Simulation summary

We ran r2SCAN on MgV₂S₄ [Fd-3m] (↑↑↓↓ spin order) and found that its magnetic moment per atom is 0.00 μB per atom. We ran PBEsol+D3(BJ) on UAsSb [P4/nmm] and found that its magnetic moment per atom is 0.00 μB per atom. We ran r²SCAN+SOC on NpN [P63/mmc] and found that its magnetic moment per atom is 1.70 μB per atom. Experimentally, NpN (NaCl type, Fm-3m) has a saturation moment per atom of 0.7 μB. When LiMnAs [P4/nmm] is calculated with LDA (remark: not the ground state), the magnetic moment per atom is 0.87 μB per atom. We ran optB86b-vdW on Ba₂MnO₃ [P-3m1] (pressurized to 8 GPa) and found that its magnetic moment per atom is 0.83 μB per atom. We ran r2SCAN on MnAu₈Cu₂ [C2/m] (biaxially strained by +1.5% in the (100) plane, cell otherwise fixed) and found that its magnetic moment per atom is 0.40 μB per atom. When VRhCoNi [Pmmm] is calculated with PBEsol+SOC, the magnetic moment per atom is 0.18 μB per atom. We ran PBEsol on FeVSb2O8F2 [P-1] and found that its magnetic moment per atom is 0.21 μB per atom. We ran r²SCAN+D3(BJ) on BaVI₄ [P2/m] (uud state) and found that its magnetic moment per atom is 0.17 μB per atom. We ran PBEsol on MnRhNiAl [Pmmm] and found that its magnetic moment per atom is 1.10 μB per atom. When Mn2InTaO6 [R3] is calculated with PBEsol+SOC, the magnetic moment per atom is 0.00 μB per atom. When CrFe5Al4 [P4/mmm] (+1.5% uniaxial strain along [001]) is calculated with PBEsol (remark: doubtful), the magnetic moment per atom is 0.15 μB per atom. We ran r2SCAN on Fe₂AuPdNi₄ [P4/mmm] and found that its magnetic moment per atom is 1.23 μB per atom. We ran r2SCAN on TiCr2Ag9 [P4/mmm] (on the lattice of TiCr2Pt9) and found that its magnetic moment per atom is 0.92 μB per atom. We ran HSE06 on Fe3Si [Fm-3m] and found that its magnetic moment per atom is 2.02 μB per atom. When it is measured, the saturation moment per atom is 1.21 μB (D0_3 (AlFe3 type), 6.5 K). When Fe₃Pd₃Pt₂ [Pmmm] (lattice parameters set to Fe₃Pd₃Ni₂ values) is calculated with TPSS, the magnetic moment per atom is 1.28 μB per atom.